With PBEsol+DMFT, we obtain for CrTiSb in Pnma, No. 62 (lattice fixed to that of ZrCrSb) a maximum PM-phase persistent d-shell moment of 3.285 μ_B and a largest unscreened (instantaneous) d-shell local moment of 3.609 μ_B.
Calculations on RuTiSrBaO₆ in F4̄3m, No. 216 (ε = +4.5% along [111], all other strain components zero) with PBEsol+DMFT yield a maximum PM-phase persistent d-shell moment of 1.610 μ_B and a largest unscreened (instantaneous) d-shell local moment of 2.024 μ_B.
With PBEsol+DMFT, we obtain for Ru₂La₃Ge₃ in C2/m, No. 12 a maximum PM-phase persistent d-shell moment of 0.054 μ_B, a largest unscreened (instantaneous) d-shell local moment of 1.474 μ_B and a mass enhancement factor of 1.056.
With PBEsol+DMFT, we obtain for Sn₂NiP₃ in Cm, No. 8 a maximum PM-phase persistent d-shell moment of 0.084 μ_B, a largest unscreened (instantaneous) d-shell local moment of 1.009 μ_B and a mass enhancement factor of 1.187.
With PBEsol+DMFT, we obtain for Co2AuSn in P4/mmm (-2% biaxial strain in the (100) plane) a maximum PM-phase persistent d-shell moment of 0.546 μ_B, a largest unscreened (instantaneous) d-shell local moment of 1.470 μ_B and a mass enhancement factor of 1.953.
With PBEsol+DMFT, we obtain for AlCoF6 in R-3 a maximum PM-phase persistent d-shell moment of 3.820 μ_B and a largest unscreened (instantaneous) d-shell local moment of 3.841 μ_B.
Calculations on Ga₅NiLu in P4/mmm, No. 123 ((001) biaxial strain, ε = +1.5%) with PBEsol+DMFT yield a maximum PM-phase persistent d-shell moment of 0.030 μ_B, a largest unscreened (instantaneous) d-shell local moment of 0.989 μ_B and a mass enhancement factor of 1.051.
Calculations on GaNi₂S₄ in Fd3̄m, No. 227 with PBEsol+DMFT yield a maximum PM-phase persistent d-shell moment of 0.516 μ_B, a largest unscreened (instantaneous) d-shell local moment of 1.196 μ_B and a mass enhancement factor of 1.887.
With PBEsol+DMFT, we obtain for FeCo2Zn3 in Cmmm a maximum PM-phase persistent d-shell moment of 2.141 μ_B and a largest unscreened (instantaneous) d-shell local moment of 2.427 μ_B.
Calculations on Co₆Hf₂B in Fm3̄m, No. 225 ((001) biaxial strain, ε = -0.75%) with PBEsol+DMFT yield a maximum PM-phase persistent d-shell moment of 0.242 μ_B, a largest unscreened (instantaneous) d-shell local moment of 1.414 μ_B and a mass enhancement factor of 1.520.
Calculations on Pb₂FeMn in P4/mmm, No. 123 with PBEsol+DMFT yield a maximum PM-phase persistent d-shell moment of 3.545 μ_B and a largest unscreened (instantaneous) d-shell local moment of 3.668 μ_B.
Calculations on VGaO3 in R3c with PBEsol+DMFT yield a maximum PM-phase persistent d-shell moment of 1.954 μ_B and a largest unscreened (instantaneous) d-shell local moment of 2.141 μ_B.
With PBEsol+DMFT, we obtain for Al₃Ir₂Mn in P4/mmm, No. 123 ((110) biaxial strain, ε = -1.2%) a maximum PM-phase persistent d-shell moment of 1.566 μ_B, a largest unscreened (instantaneous) d-shell local moment of 2.328 μ_B and a mass enhancement factor of 2.858.
With PBEsol+DMFT, we obtain for CrRh in Amm2 a maximum PM-phase persistent d-shell moment of 0.534 μ_B, a largest unscreened (instantaneous) d-shell local moment of 2.124 μ_B and a mass enhancement factor of 1.469.
Calculations on MoS₂ in P4₂/mnm, No. 136 with PBEsol+DMFT yield a maximum PM-phase persistent d-shell moment of 0.242 μ_B, a largest unscreened (instantaneous) d-shell local moment of 1.797 μ_B and a mass enhancement factor of 1.206.
Calculations on CoRh₃ in Pm3̄m, No. 221 (under uniaxial strain of -0.75% in the [110] direction) with PBEsol+DMFT yield a maximum PM-phase persistent d-shell moment of 0.786 μ_B, a largest unscreened (instantaneous) d-shell local moment of 1.681 μ_B and a mass enhancement factor of 1.582.